First-principles data

With PET-OMat-S (machine-learned potential), we obtain for rhombohedral InB₃N₃P (#160) a volume of 9.7 Å³/atom.
Calculations on rhombohedral Zn₂BeMgS₄ (#160) with mTASK yield a computed band gap of 4.83 eV.